Simulation summary

OH adsorbed on amorphous Ta2O5 with 4.7 OH per nm², coverage 0.79 per nm², reacted: OH2 (with H from the surface, unbound) by r²SCAN+rVV10 (remark: not checked against measurements; one small patch, and a learned potential made the glass; the surface is metastable, as it has a lower form; other products may be lower) -> ΔE_ads, reactive, from the gas phase (exothermic < 0) -1.31 eV
adsorbed WCl5 on an isolated S-deficient MoS2 monolayer, one out of every 16 upper-face S atoms being absent, coverage 0.72 per nm², reacted: split into WCl4 (unbound) and Cl (on Mo), 1 W-Cl bond opened by HSE06-D3//r²SCAN+rVV10 (remark: not checked against measurements; other products may be lower) -> ΔE_ads, reactive, from the gas phase (exothermic < 0) -1.60 eV
hydroxylated monoclinic ZrO2(001) (7.5 bridging OH per nm²) with adsorbed HBr, coverage 0.93 per nm², reacted: split into Br (on Zr) and H (on O), 1 Br-H bond opened by RPBE-D3//r²SCAN+rVV10 (remark: not checked against measurements; other products may be lower) -> ΔE_ads, reactive, from the gas phase (exothermic < 0) -1.26 eV
atomic N adsorbed on α-quartz SiO2(10-10) with 7.6 vicinal silanols per nm², coverage 0.76 per nm², reacted: NH (with H from the surface, on O) by r²SCAN+rVV10 (remark: this method missed its lab check; other products may be lower) -> ΔE_ads, reactive, from the gas phase (exothermic < 0) -1.54 eV
EtSH adsorbed on bare tetragonal W2N(001), of the β-Mo2N type, coverage 0.68 per nm², reacted: split into C2H5S (on W) and H (on W), 1 S-H bond opened by rev-vdW-DF2 (remark: the same calculation in r2SCAN+rVV10 missed its lab check; the surface is metastable, as it has a lower form; other products may be lower) -> ΔE_ads, reactive, from the gas phase (exothermic < 0) -2.89 eV
NF3 on an otherwise clean Cu(100) surface, coverage 0.99 per nm², reacted: split into NF (on Cu) and 2 × F (on Cu), 2 F-N bonds opened by r²SCAN+rVV10 (remark: this method missed its lab check; other products may be lower) -> ΔE_ads, reactive, from the gas phase (exothermic < 0) -5.78 eV
adsorbed F2 on a hydroxylated wurtzite ZnO(10-10) slab with 3.0 terminal OH, 3.0 bridging OH and 3.0 H2O per square nanometre, coverage 0.75 per nm², reacted: split into OHF (with OH from the surface, unbound) and F (on Zn), 1 F-F bond opened by r²SCAN+rVV10 (remark: not checked against measurements; other products may be lower) -> ΔE_ads, reactive, from the gas phase (exothermic < 0) -2.27 eV
SiH2I2 adsorbed on bare Ta(110), coverage 0.81 per nm², reacted: split into SiH (on Ta), H (on Ta) and 2 × I (on Ta), 1 Si-H and 2 I-Si bonds opened by r²SCAN+rVV10 in VASP (remark: this method missed its lab check) -> ΔE_ads, reactive, from the gas phase (exothermic < 0) -7.58 eV